First-principles data

compound; symmetry; system; functional; remark; result; experiment
amorphous Ga-Zn oxide (Ga:Zn = 1:2); -; O atom (bonded to 2 Ga and 1 Zn at 1.82 to 1.98 Å) (the higher in coupling of 2 such), defect-free, quenched sample 1; LAK on r2SCAN geometries; "such values missed their lab check; a learned potential made the glass"; ¹⁷O QCC (C_Q) 5.64 MHz; -
layered hexagonal GaN (layers constrained to be planar) co-doped with 4.17% Be on the cation sublattice and 4.17% O on the anion sublattice; -; 0 GPa, Ga46Be2N46O2 quasirandom supercell, single configuration; LDA; not checked against measurements; "a lattice parameter 3.256 Å; unit-cell dimension along the c axis 4.703 Å"; -
reaction 2 MoSi2(s) + MoH2Cp2(g) → 3 MoC(s) + 4 SiC(s) + 3 CH4(g); -; -; r2SCAN+rVV10//rev-vdW-DF2; this method missed its lab check, putting depositions too far uphill; "ΔE_el for the reaction -5.77 eV; ΔG at 200 °C with each gas at 1 bar -6.89 eV; ΔG at 300 °C with each gas at 1 bar -7.08 eV; ΔG at 400 °C with each gas at 1 bar -7.28 eV"; -
Si vacancy near the heterointerface of Si0.5Ge0.5 coherently grown on Si(001); -; 2.1 Å deep in Si0.5Ge0.5 from interface 1, site coordinated by 2 Ge and 2 Si; TASK; "one site in one model; shallow levels aren't counted; a nearby site is lower; a lower state of another sort isn't counted"; "stable charge state q at E_F = E_V (Si0.5Ge0.5) 0.00 e; charge state with the lowest formation energy for E_F at the CBM of Si0.5Ge0.5 -2 e"; -
gaseous AlCl(SMe); -; name: chloro(methanethiolato)aluminium; binary-encounter-Bethe (BEB) theory on Hartree-Fock orbitals with an ωB97M-V threshold; not checked against measurements; "ionization rate constant K_iz for Maxwellian electrons at T_e = 2 eV 6.1e-16 m³/s; ionization rate constant K_iz for Maxwellian electrons at T_e = 3 eV 4e-15 m³/s; ionization rate constant K_iz for Maxwellian electrons at T_e = 5 eV 2.3e-14 m³/s; ionization rate constant K_iz for Maxwellian electrons at T_e = 10 eV 1e-13 m³/s"; -
silicon; -; point defect N_i, total magnetization (μB): 0 for q = +1, 1 for q = 0; HSE06; -; "charge-state transition level (0/+1) referenced to the VBM 0.50 eV; charge-state transition level (0/+1) under the CBM 0.64 eV"; Si (Fd-3m): defect level below the conduction band 0.142 eV (for N, donor, ion implanted at 625 C, possibly interstitial N), defect level below the conduction band 0.142 eV (for N, donor, implanted at 625 C, possibly interstitial N)
cristobalite-like germanium diselenide; No. 122; point defect B_Se; DD-RSH-CAM; this charge state isn't settled; "minimum B–Se interatomic distance in charge state -1 1.91 Å; displacement of B from the lattice site in charge state -1 1.31 Å; minimum B–Se interatomic distance in charge state -3 1.84 Å; displacement of B from the lattice site in charge state -3 0.49 Å"; -
amorphous phase of InGaZnO4 (270 K/ps quench); -; "O atom (bonded to 2 In and 2 Zn; 2.78 Å from the defect) at an O vacancy (charge +2; the missing O was bonded to 1 In, 1 Ga and 2 Zn; nearest metals In at 2.4 Å, Zn at 2.4 Å, Ga at 2.6 Å, Zn at 3.0 Å and Zn at 3.2 Å)"; r²SCAN; "such values missed their lab check; a learned potential made the glass"; "¹⁷O QCC (C_Q) 2.48 MHz; quadrupole asymmetry parameter η 0.64"; -
reaction Mo(cyclo[C(CHCH3)CHCHCHCH])(EtCp)* → Mo(EtCp)* + cyclo[C(CHCH3)CHCHCHCH]* on Mo(110); -; -; harmonic transition-state theory on optB88-vdW//rev-vdW-DF2; the same calculation in rev-vdW-DF2 missed its lab check on barriers; "log10 of the forward rate constant in s⁻¹ at 200 °C 8.0; log10 of the forward rate constant in s⁻¹ at 300 °C 9.0; log10 of the forward rate constant in s⁻¹ at 400 °C 9.6; lg(k_rev/s⁻¹) at 300 °C, site-normalised, unit coverages 8.4"; -
a-In-Ga-O (cation ratio In:Ga = 2:1); -; "O atom (neighbours Ga at 1.91 Å (which has 4 O), Ga at 1.95 Å (6 O), In at 2.15 Å (4 O); 2.25 Å from the defect) at an O vacancy holding one H (charge +1; as H on metal; the missing O was bonded to 2 In and 1 Ga; nearest metals Ga at 1.9 Å, In at 2.0 Å, In at 2.1 Å, Ga at 3.4 Å and In at 3.6 Å)"; r²SCAN; "not checked against measurements; a learned potential made the glass; without the cell's charged background, about 0.2 eV higher per unit of positive charge; with the core hole its sign may differ"; "initial-state O 1s binding energy relative to the average for oxygen in the defect-free film 0.00 eV; initial-state O 1s core-level binding energy shift relative to the same atom in the defect-free structure 0.57 eV"; -
the reaction SiOH* → OH* + Si* on Si-terminated tetragonal MoSi2(112); -; -; harmonic transition-state theory on r2SCAN+rVV10//rev-vdW-DF2; the same calculation in rev-vdW-DF2 missed its lab check on barriers; lg(k_rev/s⁻¹) at 300 °C, site-normalised, unit coverages 0.9; -
gaseous SF5; -; name: sulfur pentafluoride; r2SCAN-D4//ωB97X-D3(BJ); not checked against measurements; "vertical ionization potential 11.47 eV; vertical electron affinity (VEA) 2.06 eV; vertical detachment energy (VDE) of the anion 4.86 eV"; -